Computed values

At the r2SCAN+rVV10 shifted to the HSE06 gap level, tetragonal Cs3Ge2Cl7 in I4/mmm, #139 shows a refractive index n (λ → ∞) of 2.11, an ε_∞ of 4.47, a refractive index at a wavelength of 589 nm of 2.29, a zero-frequency electronic birefringence Δn(0) of 0.192, a birefringence value (Δn) at λ = 589 nm of 0.292 and a direct absorption onset at α = 1 μm⁻¹ of 1.82 eV.
At the r2SCAN+rVV10 shifted to the HSE06 gap level, PbFCl-type CaBrF in P4/nmm, #129 shows a refractive index n (λ → ∞) of 1.76, an ε_∞ of 3.11, a refractive index at a wavelength of 589 nm of 1.79, a zero-frequency electronic birefringence Δn(0) of 0.060, a birefringence value (Δn) at λ = 589 nm of 0.064 and an Abbe number V_d of 44.
According to r2SCAN shifted to the HSE06 gap, orthorhombic Li2TlCuCl4 in Cmcm, #63 has a refractive index n (λ → ∞) of 1.92, an ε_∞ of 3.70, a refractive index at a wavelength of 589 nm of 1.98, a zero-frequency electronic birefringence Δn(0) of 0.094, a birefringence value (Δn) at λ = 589 nm of 0.120 and an Abbe number V_d of 20.
According to r2SCAN shifted to the HSE06 gap, Rb2Na3ReO6 in C2/m has a refractive index n (λ → ∞) of 1.96, an ε_∞ of 3.85, a refractive index at a wavelength of 589 nm of 2.05, a zero-frequency electronic birefringence Δn(0) of 0.045, a birefringence value (Δn) at λ = 589 nm of 0.051 and an Abbe number V_d of 15.
At the r2SCAN shifted to the HSE06 gap level, orthorhombic YOF in Pnma, #62 shows a refractive index n (λ → ∞) of 1.75, an ε_∞ of 3.06, a refractive index at a wavelength of 589 nm of 1.77, a zero-frequency electronic birefringence Δn(0) of 0.073, a birefringence value (Δn) at λ = 589 nm of 0.078 and an Abbe number V_d of 58. In the lab, YOF (orthorhombic) shows a refractive index of 1.76 (at 589 nm).
According to r2SCAN shifted to the HSE06 gap, monoclinic KTbP4O12 in P21, #4 has a refractive index n (λ → ∞) of 1.60, an ε_∞ of 2.56, a refractive index at a wavelength of 589 nm of 1.61, a zero-frequency electronic birefringence Δn(0) of 0.007, a birefringence value (Δn) at λ = 589 nm of 0.008 and an Abbe number V_d of 80.
At the r2SCAN+rVV10 shifted to the HSE06 gap level, AlS in C2/m shows a refractive index n (λ → ∞) of 2.27, an ε_∞ of 5.16, a refractive index at a wavelength of 589 nm of 2.38, a zero-frequency electronic birefringence Δn(0) of 0.073, a birefringence value (Δn) at λ = 589 nm of 0.087 and an Abbe number V_d of 16.
According to r2SCAN+rVV10 shifted to the HSE06 gap, rhombohedral Na3Tl3CdCl8 in R-3m, #166 has a refractive index n (λ → ∞) of 1.84, an ε_∞ of 3.39, a refractive index at a wavelength of 589 nm of 1.89, a zero-frequency electronic birefringence Δn(0) of 0.061, a birefringence value (Δn) at λ = 589 nm of 0.067 and an Abbe number V_d of 25.
At the r2SCAN+U shifted to the HSE06 gap level, trigonal LiCoRuF6 in P-31c, #163 shows a refractive index n (λ → ∞) of 1.65, an ε_∞ of 2.73, a refractive index at a wavelength of 589 nm of 1.68, a zero-frequency electronic birefringence Δn(0) of 0.020, a birefringence value (Δn) at λ = 589 nm of 0.020 and a direct absorption onset at α = 1 μm⁻¹ of 2.82 eV.
At the r2SCAN+rVV10 shifted to the HSE06 gap level, monoclinic RbPaI6 in C2/m, #12 shows a refractive index n (λ → ∞) of 2.07, an ε_∞ of 4.30, a refractive index at a wavelength of 589 nm of 2.25, a zero-frequency electronic birefringence Δn(0) of 0.019, a birefringence value (Δn) at λ = 589 nm of 0.027 and a direct absorption onset at α = 1 μm⁻¹ of 2.52 eV.
According to r2SCAN+rVV10 shifted to the HSE06 gap, cubic SrY2S4 in Fd-3m, #227 has a refractive index n (λ → ∞) of 2.15, an ε_∞ of 4.64, a refractive index at a wavelength of 589 nm of 2.25, an Abbe number V_d of 17, a direct absorption onset at α = 1 μm⁻¹ of 3.81 eV and a computed optical absorption onset relative to E_g of 0.30 eV.
According to r2SCAN+rVV10 shifted to the HSE06 gap, trigonal Cs3Li2ScBr8 in P-3m1, #164 has a refractive index n (λ → ∞) of 1.74, an ε_∞ of 3.02, a refractive index at a wavelength of 589 nm of 1.78, a zero-frequency electronic birefringence Δn(0) of 0.017, a birefringence value (Δn) at λ = 589 nm of 0.018 and an Abbe number V_d of 26.
At the r2SCAN+rVV10 shifted to the HSE06 gap level, triclinic Rb2AuBr2Cl2 in P-1, #2 shows a refractive index n (λ → ∞) of 1.97, an ε_∞ of 3.88, a refractive index at a wavelength of 589 nm of 1.62, a zero-frequency electronic birefringence Δn(0) of 0.597, a birefringence value (Δn) at λ = 589 nm of 0.383 and a direct absorption onset at α = 1 μm⁻¹ of 1.60 eV.
According to r2SCAN+rVV10 shifted to the HSE06 gap, orthorhombic ScAlSe3 in Ama2, #40 has a refractive index n (λ → ∞) of 2.46, an ε_∞ of 6.07, a refractive index at a wavelength of 589 nm of 2.68, a zero-frequency electronic birefringence Δn(0) of 0.138, a birefringence value (Δn) at λ = 589 nm of 0.212 and a direct absorption onset at α = 1 μm⁻¹ of 2.52 eV.
At the r2SCAN shifted to the HSE06 gap level, Tb3Si2O6Cl5 in C2/m shows a refractive index n (λ → ∞) of 1.73, an ε_∞ of 3.00, a refractive index at a wavelength of 589 nm of 1.75, a zero-frequency electronic birefringence Δn(0) of 0.047, a birefringence value (Δn) at λ = 589 nm of 0.053 and an Abbe number V_d of 47.
At the r2SCAN shifted to the HSE06 gap level, monoclinic KCaBeF5 in C2/c, #15 shows a refractive index n (λ → ∞) of 1.37, an ε_∞ of 1.87, a refractive index at a wavelength of 589 nm of 1.37, a zero-frequency electronic birefringence Δn(0) of 0.013, a birefringence value (Δn) at λ = 589 nm of 0.013 and an Abbe number V_d of 110.